Calculated properties

| Formula | Case | Theory | Remark | Result |
|---|---|---|---|---|
| amorphous Ga-Zn mixed oxide with a molar Ga-to-Zn ratio of 5:1 | Ga atom (bonded to 4 O; 2.47 Å from the defect) at an O vacancy holding one H (charge +1; as H on metal; the missing O was bonded to 3 Ga; nearest metals Ga at 1.7 Å, Ga at 2.3 Å, Ga at 2.5 Å, Ga at 2.9 Å and Ga at 3.3 Å) | r2SCAN | such values missed their lab check; a learned potential made the glass | quadrupole coupling C_Q of ⁷¹Ga 20.7 MHz; field-gradient asymmetry η 0.21 |
| amorphous In-Ga mixed oxide with a molar In-to-Ga ratio of 1:5 | Ga atom (bonded to 4 O; 3.95 Å from the defect) at an O vacancy (charge 0; the missing O was bonded to 1 In and 2 Ga; nearest metals In at 1.8 Å, Ga at 1.8 Å, Ga at 3.0 Å, Ga at 3.1 Å and Ga at 3.5 Å) | LAK on r²SCAN geometries | such values missed their lab check; a learned potential made the glass | quadrupole coupling C_Q of ⁷¹Ga 17.0 MHz |
| amorphous Ga-Zn mixed oxide with a molar Ga-to-Zn ratio of 2:1 | Ga atom (bonded to 4 O at 1.81 to 1.92 Å), quenched, defect-free, sample ID 7 | r2SCAN | such values missed their lab check; a learned potential made the glass | quadrupole coupling C_Q of ⁷¹Ga -23.2 MHz; field-gradient asymmetry η 0.28 |
| amorphous Ga2O3 | Ga atom (bonded to 4 O; 3.22 Å from the defect) at an O vacancy holding one H (charge +1; as H on metal; the missing O was bonded to 3 Ga; nearest metals Ga at 1.7 Å, Ga at 1.9 Å, Ga at 2.8 Å, Ga at 2.9 Å and Ga at 3.2 Å) | HSE06 on r²SCAN geometries | such values missed their lab check; a learned potential made the glass | quadrupole coupling C_Q of ⁷¹Ga 18.0 MHz |
| amorphous In-Ga mixed oxide with a molar In-to-Ga ratio of 1:2 | Ga atom (bonded to 4 O; 3.04 Å from the defect) at an O vacancy holding two H (charge 0; as two H on metals; the missing O was bonded to 2 In and 1 Ga; nearest metals Ga at 1.9 Å, Ga at 2.7 Å, In at 2.9 Å, Ga at 3.2 Å and In at 3.3 Å) | r2SCAN | such values missed their lab check; a learned potential made the glass | quadrupole coupling C_Q of ⁷¹Ga -14.7 MHz; field-gradient asymmetry η 0.88 |
| non-crystalline In–Ga–Zn oxide with [In]:[Ga]:[Zn] = 1:2:1 | Ga atom (neighbours O at 1.83, 1.86 and 1.92 Å; H at 1.54 Å; nearest metal In at 3.09 Å; 1.54 Å from the defect) at an O vacancy holding two H (charge 0; as two H on metals; the missing O was bonded to 2 Ga and 1 Zn; nearest metals Ga at 1.7 Å, Zn at 2.6 Å, Ga at 2.6 Å, Ga at 3.1 Å and Ga at 3.1 Å) | HSE06 on r²SCAN geometries | such values missed their lab check; a learned potential made the glass; includes a lasting rearrangement of the glass | quadrupole coupling C_Q of ⁷¹Ga -26.4 MHz; field-gradient asymmetry η 0.60 |
| amorphous Ga-Zn mixed oxide with a molar Ga-to-Zn ratio of 1:1 | Ga atom (bonded to 4 O; 2.57 Å from the defect) at an O vacancy (charge +2; the missing O was bonded to 2 Ga and 1 Zn; nearest metals Ga at 1.7 Å, Ga at 2.0 Å, Zn at 2.3 Å, Ga at 2.6 Å and Ga at 2.7 Å) | LAK on r²SCAN geometries | such values missed their lab check; a learned potential made the glass; the sign means little, as η is near 1 | quadrupole coupling C_Q of ⁷¹Ga 27.7 MHz |
| non-crystalline In–Ga–Zn oxide with [In]:[Ga]:[Zn] = 2:3:1 | Ga atom (bonded to 5 O at 1.85 to 2.05 Å), quenched, defect-free, sample ID 3 | r2SCAN | such values missed their lab check; a learned potential made the glass | quadrupole coupling C_Q of ⁷¹Ga 7.1 MHz; field-gradient asymmetry η 0.31 |